{"formula": "orthorhombic zinc indium sulfide (ZnIn2S4)", "sg": "No. 39", "xc": "LAK", "remark": "doubtful: it includes the strain energy of another functional's geometry", "energy relative to the ordered I-4 structure [meV per atom]": 12.92}
{"formula": "orthorhombic mercury gallium sulfide (HgGa2S4)", "sg": "No. 40", "xc": "DFT (PBE)", "remark": "doubtful: it includes the strain energy of another functional's geometry", "energy relative to the ordered I-4 structure [meV per atom]": 43.98}